Simulation summary

1. Ir₇Pt in No. 65, +2.4% biaxial strain in the (010) plane, other dimensions held: rSCAN theoretical E_gap 0.0 eV
2. HgZnS₂ in No. 156, P3m1 order with 38% unlike pairs: HSE06@PBE theoretical E_gap 1.3 eV